Simulation summary

1. O solutes at the coherent Σ3 (112) twin, tilt axis [1-10], in bcc Mo, interstitial site, solute coverage 8.22 atoms/nm²: r²SCAN shortest O-Mo contact 2.08 Å, net atomic charge of the O solute from Bader analysis -1.28 e, segregation-induced normal expansion of the grain boundary, relative to the undecorated boundary 0.51 Å
2. AlMe2Cl adsorbed on Si0.5Ge0.5(100)-(2×1), with one Cl on each dimer atom, adsorbed without dissociation, 0.82/nm²: ωB97M-V//r2SCAN+rVV10 (remark: not checked against measurements; one random arrangement of the alloy; counts from the monomer, though the vapour can be largely dimers; at best metastable, as a reacted form is lower in r2SCAN+rVV10) electronic adsorption energy ΔE<sub>ads</sub>, exothermic negative -0.60 eV